## BiSbSeTe2, 2D slab, +0.5% biaxial strain in its plane
PBE results
remark: doubtful
EA: 4.39 eV

## BAs, 2D slab
r2SCAN results
lowest optical-branch frequency at the BZ center (negative for an imaginary mode): 198.0 cm^-1

## SnPt2Se6 in P-3m1
rev-vdW-DF2 results
atomic volume: 22.5 A^3/atom

## SnGeSi4 in C222_1, orthorhombic
PBEsol results
atomic volume: 22.5 A^3/atom